DFT results

Compound, Space group, Method, Remark, net spin moment [μB per atom]
Ti₃Te, Pm3̄n, PBEsol, -, 0.0
BaAl2Si2, I4/mmm, PBEsol, -, 0.0
NaCaBiSeS2, Imm2, r2SCAN+rVV10, -, 0.0
Nd₂BiN, P4/nmm, r2SCAN+rVV10, 4f moments left out, 0.0
Na₂ZrTeO₆, R3̄, r2SCAN, -, 0.0
CuScTe₂, P3m1, HSE06, -, 0.0
LaAu2, I4/mmm, r2SCAN+rVV10, -, 0.0
NaPb2SbS4, Cm, r2SCAN+rVV10, -, 0.0
PbTaSbO₆, P312, r2SCAN, -, 0.0
Fe7Ir, Im-3m, r2SCAN, -, 2.5
InTiNbO6, P42nm, HSE06, -, 0.0
MgAgAs-type PrNiBi, -, r2SCAN+rVV10, 4f moments left out, 0.0
Ra₃Ga₃NbSi₂O₁₄, P1, r2SCAN, -, 0.0
Ag3SBr, Pm-3m, r2SCAN+rVV10, -, 0.0
PbV₂O₆, R3, r2SCAN, -, 0.0
Zr₂ONCl₂, R3m, rev-vdW-DF2, -, 0.0